Within transition-state theory on ωB97M-V//PBE0-D3(BJ), the gas-phase reaction AlMe2(OiPr) + H2O → AlMe2(OH) + iPrOH (remark: not checked against measurements; the saddle lies below the separated products; the reactants first form a complex; the barrier from the reactants' complex may be much higher) is found to have a log10 of the reaction frequency per molecule (s⁻¹) in 100 Pa of co-reactant at 300 °C of 6.7 and a log10 of the reaction frequency per molecule (s⁻¹) in 100 Pa of co-reactant at 400 °C of 6.0.
Within transition-state theory on ωB97M(2)//PBE0-D3(BJ), the gas-phase reaction RhCl3 + SiH4 → RhHCl2 + SiH3Cl (remark: not checked against measurements; a ground state's spin is unsure; the reactants first form a complex; the products need a change of spin; a lower saddle may have been missed; oxidative addition wasn't searched; at the collision or kT/h limit) is found to have a log10 of the reaction frequency per molecule (s⁻¹) in 100 Pa of co-reactant at 300 °C of 6.8 and a log10 of the reaction frequency per molecule (s⁻¹) in 100 Pa of co-reactant at 400 °C of 6.8.
the gas-phase reaction Mo(OiPr)6 + H2O → Mo(OH)(OiPr)5 + iPrOH was studied in transition-state theory on ωB97M(2)//PBE0-D3(BJ) (remark: not checked against measurements; the barrier from the reactants' complex may be much higher), where its log10 of the reaction frequency per molecule (s⁻¹) in 100 Pa of co-reactant at 200 °C equals -7.0, its log10 of the reaction frequency per molecule (s⁻¹) in 100 Pa of co-reactant at 300 °C equals -5.6 and its log10 of the reaction frequency per molecule (s⁻¹) in 100 Pa of co-reactant at 400 °C equals -4.7.
the gas-phase reaction VO(OiPr)3 + NH3 → VO(NH2)(OiPr)2 + iPrOH was studied in transition-state theory on PBE0-D3(BJ) (remark: not checked against measurements; the barrier from the reactants' complex may be much higher), where its log10 of the reaction frequency per molecule (s⁻¹) in 100 Pa of co-reactant at 200 °C equals -5.8, its log10 of the reaction frequency per molecule (s⁻¹) in 100 Pa of co-reactant at 300 °C equals -4.3 and its log10 of the reaction frequency per molecule (s⁻¹) in 100 Pa of co-reactant at 400 °C equals -3.2.
Within transition-state theory on r2SCAN-D4//PBE0-D3(BJ), the gas-phase reaction Mg(iPr-amd)2 + NH3 → Mg(NH2)(iPr-amd) + HiPr-amd (iPr-amd: N,N'-diisopropylacetamidinato) (remark: not checked against measurements; the saddle lies below the separated products; the reactants first form a complex; the barrier from the reactants' complex may be much higher) is found to have a log10 of the reaction frequency per molecule (s⁻¹) in 100 Pa of co-reactant at 200 °C of -3.0, a log10 of the reaction frequency per molecule (s⁻¹) in 100 Pa of co-reactant at 300 °C of -0.6 and a log10 of the reaction frequency per molecule (s⁻¹) in 100 Pa of co-reactant at 400 °C of 1.1.
Within transition-state theory on CCSD(T)//PBE0-D3(BJ), the gas-phase reaction RuCpEt(CO)2 + H2O → RuCp(OH)(CO)2 + C2H6 (remark: not checked against measurements; the barrier from the reactants' complex may be much higher) is found to have a log10 of the reaction frequency per molecule (s⁻¹) in 100 Pa of co-reactant at 200 °C of -22.3, a log10 of the reaction frequency per molecule (s⁻¹) in 100 Pa of co-reactant at 300 °C of -18.0 and a log10 of the reaction frequency per molecule (s⁻¹) in 100 Pa of co-reactant at 400 °C of -14.9.
Within transition-state theory on ωB97M(2)//PBE0-D3(BJ), the gas-phase reaction Ga(tBu)3 + H2O → Ga(tBu)2(OH) + isobutane (remark: not checked against measurements; the barrier from the reactants' complex may be much higher) is found to have a log10 of the reaction frequency per molecule (s⁻¹) in 100 Pa of co-reactant at 200 °C of -2.7, a log10 of the reaction frequency per molecule (s⁻¹) in 100 Pa of co-reactant at 300 °C of -1.8 and a log10 of the reaction frequency per molecule (s⁻¹) in 100 Pa of co-reactant at 400 °C of -1.2.
the gas-phase reaction HfCp2Cl2 + NH3 → HfCpCl2(NH2) + CpH was studied in transition-state theory on ωB97M(2)//PBE0-D3(BJ) (remark: not checked against measurements; the barrier from the reactants' complex may be much higher), where its log10 of the reaction frequency per molecule (s⁻¹) in 100 Pa of co-reactant at 200 °C equals -13.2, its log10 of the reaction frequency per molecule (s⁻¹) in 100 Pa of co-reactant at 300 °C equals -10.4 and its log10 of the reaction frequency per molecule (s⁻¹) in 100 Pa of co-reactant at 400 °C equals -8.5.
the gas-phase reaction Zr(MeCp)2Me(OMe) + H2O → Zr(MeCp)2Me(OH) + MeOH was studied in transition-state theory on ωB97M-V//PBE0-D3(BJ) (remark: not checked against measurements; the saddle lies below the separated products; the barrier from the reactants' complex may be much higher), where its log10 of the reaction frequency per molecule (s⁻¹) in 100 Pa of co-reactant at 200 °C equals -0.2, its log10 of the reaction frequency per molecule (s⁻¹) in 100 Pa of co-reactant at 300 °C equals 0.1 and its log10 of the reaction frequency per molecule (s⁻¹) in 100 Pa of co-reactant at 400 °C equals 0.3.
the gas-phase reaction TaMe5 + H2O → TaMe4(OH) + CH4 was studied in transition-state theory on CCSD(T)//PBE0-D3(BJ) (remark: not checked against measurements; the barrier from the reactants' complex may be much higher), where its log10 of the reaction frequency per molecule (s⁻¹) in 100 Pa of co-reactant at 200 °C equals 0.8, its log10 of the reaction frequency per molecule (s⁻¹) in 100 Pa of co-reactant at 300 °C equals 1.1 and its log10 of the reaction frequency per molecule (s⁻¹) in 100 Pa of co-reactant at 400 °C equals 1.3.
Within transition-state theory on ωB97M-V//PBE0-D3(BJ), the gas-phase reaction TiCp(OMe)3 + H2 → TiH(OMe)3 + CpH (remark: not checked against measurements) is found to have a log10 of the reaction frequency per molecule (s⁻¹) in 100 Pa of co-reactant at 200 °C of -18.1, a log10 of the reaction frequency per molecule (s⁻¹) in 100 Pa of co-reactant at 300 °C of -14.2 and a log10 of the reaction frequency per molecule (s⁻¹) in 100 Pa of co-reactant at 400 °C of -11.5.
the gas-phase reaction Sn(iPr)(NMe2)3 + HF → SnF(NMe2)3 + C3H8 was studied in transition-state theory on CCSD(T)//PBE0-D3(BJ) (remark: not checked against measurements; the barrier from the reactants' complex may be much higher), where its log10 of the reaction frequency per molecule (s⁻¹) in 100 Pa of co-reactant at 200 °C equals -8.6, its log10 of the reaction frequency per molecule (s⁻¹) in 100 Pa of co-reactant at 300 °C equals -6.6 and its log10 of the reaction frequency per molecule (s⁻¹) in 100 Pa of co-reactant at 400 °C equals -5.2.
Within transition-state theory on r2SCAN-D4//PBE0-D3(BJ), the gas-phase reaction In(NMe2)3 + H2O → In(NMe2)2(OH) + HNMe2 (remark: not checked against measurements; the saddle lies below the separated products; the reactants first form a complex; the barrier from the reactants' complex may be much higher) is found to have a log10 of the reaction frequency per molecule (s⁻¹) in 100 Pa of co-reactant at 400 °C of 6.5.
Within transition-state theory on ωB97M-V//PBE0-D3(BJ), the gas-phase reaction BCl3 + H2O → BCl2(OH) + HCl (remark: not checked against measurements; the barrier from the reactants' complex may be much higher) is found to have a log10 of the reaction frequency per molecule (s⁻¹) in 100 Pa of co-reactant at 200 °C of -1.4, a log10 of the reaction frequency per molecule (s⁻¹) in 100 Pa of co-reactant at 300 °C of -0.6 and a log10 of the reaction frequency per molecule (s⁻¹) in 100 Pa of co-reactant at 400 °C of 0.0.
Within transition-state theory on ωB97M-V//PBE0-D3(BJ), the gas-phase reaction Al(OtBu)3 + NH3 → Al(NH2)(OtBu)2 + tBuOH (remark: not checked against measurements; the saddle lies below the separated products; the reactants first form a complex; the barrier from the reactants' complex may be much higher) is found to have a log10 of the reaction frequency per molecule (s⁻¹) in 100 Pa of co-reactant at 200 °C of 3.9, a log10 of the reaction frequency per molecule (s⁻¹) in 100 Pa of co-reactant at 300 °C of 4.9 and a log10 of the reaction frequency per molecule (s⁻¹) in 100 Pa of co-reactant at 400 °C of 4.9.
the gas-phase reaction Ni(dmap)2 + HF → NiF(dmap) + Hdmap (dmap: 1-dimethylamino-2-propoxo) was studied in transition-state theory on PBE0-D3(BJ) (remark: not checked against measurements; the saddle lies below the separated products; a ground state's spin is unsure; the reactants first form a complex; the products need a change of spin; the barrier from the reactants' complex may be much higher), where its log10 of the reaction frequency per molecule (s⁻¹) in 100 Pa of co-reactant at 200 °C equals 6.5, its log10 of the reaction frequency per molecule (s⁻¹) in 100 Pa of co-reactant at 300 °C equals 5.8 and its log10 of the reaction frequency per molecule (s⁻¹) in 100 Pa of co-reactant at 400 °C equals 5.4.